{"compound": "regular Si-Si bond with added F near the interface of SiO2 on Si(001)", "system": "0.2 Å into the amorphous SiO2 from interface 2", "method": "HSE06", "remark": "one site in one model; not checked against measurements", "binding energy (positive = bound) relative to interstitial F located 7.0 Å into the Si, with the Fermi level at the Si valence band maximum [eV]": 0.91, "fluorine binding energy relative to its interstitial position 7.0 Å into the silicon (Fermi energy at the centre of the Si band gap, positive if favourable) [eV]": 0.91}